Calculated properties

Task: estimate the GGA-PBE result for a nanosheet of Bi$_{2}$Te$_{2}$S (ε$_{xx}$ = +3.6%, other strain components zero, x ∥ shortest lattice vector).
Answer: ionisation energy 5.58 eV

Q: What does rev-vdW-DF2 give for ScGe$_{2}$SbS$_{5}$ (P3m1)?
A: The volume per atom is 21.4 Å³/atom.

Task: estimate the GGA-PBEsol result for GaAl$_{2}$Sb$_{3}$ (Cc).
Answer: a 7.533 Å, b-axis length 13.05 Å, length of lattice vector c 7.532 Å, density ρ 4.652 g/cc, average nearest-neighbor distance 2.656 Å and β (conventional cell) 109.4 deg

Q: What does PET-MAD-S 1.6 (machine-learned potential) give for HfTiN$_{2}$ (Pmmn)?
A: The lowest optical phonon frequency at Γ (imaginary shown as negative) is 111.3 cm^-1.